We ran SCAN on ordered Ta₀.₅Nb₀.₅W in No. 12 (C2/m order with 67% unlike pairs) (remark: doubtful: it includes the strain energy of another functional's geometry) and found that its energy difference ΔE with respect to the P2/m ordered configuration is -8.935 meV per atom.
When NbW₂Mo intermetallic in No. 12 (C2/m order with 67% unlike pairs) is calculated with DFT-PBE (remark: doubtful: it includes the strain energy of another functional's geometry), the energy difference ΔE with respect to the P2/m ordered configuration is -1.033 meV per atom.
When ordered Ge₀.₇₅Si₀.₂₅O₂ in No. 12 is calculated with DFT (LDA), the energy difference ΔE with respect to the P2/m ordered configuration is -2.362 meV per atom.
We ran DFT-PBEsol on the yttrium scandium nitride YSc₂N₃ in No. 164 and found that its energy difference ΔE with respect to the P2/m ordered configuration is -18.41 meV per atom.
When Hf2TaNbC4 in Imma (Imma order with 62% unlike pairs) is calculated with WC (remark: doubtful: it includes the strain energy of another functional's geometry), the energy difference ΔE with respect to the P2/m ordered configuration is 12.07 meV per atom.
We ran PBEsol+D3 on BiSbTe₃ in No. 11 (remark: doubtful: it includes the strain energy of another functional's geometry) and found that its energy difference ΔE with respect to the P2/m ordered configuration is -0.454 meV per atom.
When W3Mo in C2/m (Immm order) is calculated with SCAN (remark: doubtful: it includes the strain energy of another functional's geometry), the energy difference ΔE with respect to the P2/m ordered configuration is -1.565 meV per atom.
When ordered YGa₀.₅Al₀.₅N₂ in No. 74 (Imma order with 62% unlike pairs) is calculated with DFT-PBEsol, the energy difference ΔE with respect to the P2/m ordered configuration is 71.49 meV per atom.
When ordered Sc₀.₅Al₀.₂₅In₀.₂₅N in No. 74 (Imma order with 46% unlike pairs) is calculated with PET-MAD-S 1.6 (machine-learned potential), the energy difference ΔE with respect to the P2/m ordered configuration is 2.057 meV per atom.
When ordered Ta₁.₅Nb₀.₅C in No. 8 is calculated with SCAN (remark: doubtful: it includes the strain energy of another functional's geometry), the energy difference ΔE with respect to the P2/m ordered configuration is -0.259 meV per atom.
When ordered W₀.₂₅Mo₀.₇₅ in No. 2 is calculated with WC (remark: doubtful: it includes the strain energy of another functional's geometry), the energy difference ΔE with respect to the P2/m ordered configuration is -1.105 meV per atom.
We ran optB88-vdW on the hafnium tantalum carbide HfTa₂C₃ in No. 11 (remark: doubtful: it includes the strain energy of another functional's geometry) and found that its energy difference ΔE with respect to the P2/m ordered configuration is -9.369 meV per atom.
We ran r2SCAN+SOC on the zirconium platinum sulfide ZrPtS₄ in No. 12 (remark: doubtful: it includes the strain energy of another functional's geometry) and found that its energy difference ΔE with respect to the P2/m ordered configuration is -26.30 meV per atom.
We ran PET-OMAD-S+D3(BJ) (machine-learned potential) on Sn2S3Se in Cm (P3m1 order) and found that its energy difference ΔE with respect to the P2/m ordered configuration is 1.872 meV per atom.
We ran DFT-PBEsol on ScInAl2N4 in Cmmm and found that its energy difference ΔE with respect to the P2/m ordered configuration is 117.5 meV per atom.
When Pt₃LiPd intermetallic in No. 8 is calculated with PET-OMat-S (machine-learned potential), the energy difference ΔE with respect to the P2/m ordered configuration is 83.16 meV per atom.
We ran DFT-PBEsol on HfZr2N3 in P21/m (remark: doubtful: it includes the strain energy of another functional's geometry) and found that its energy difference ΔE with respect to the P2/m ordered configuration is -3.990 meV per atom.
When Pt2SSe3 in P21/m is calculated with SevenNet-l3i5 (machine-learned potential) (remark: doubtful: it includes the strain energy of another functional's geometry), the energy difference ΔE with respect to the P2/m ordered configuration is -3.081 meV per atom.
We ran r2SCAN+D3(BJ) on ordered Sn₀.₂₅Si₀.₇₅O₂ in No. 10 (Pm order) (remark: doubtful: it includes the strain energy of another functional's geometry) and found that its energy difference ΔE with respect to the P2/m ordered configuration is 0.011 meV per atom.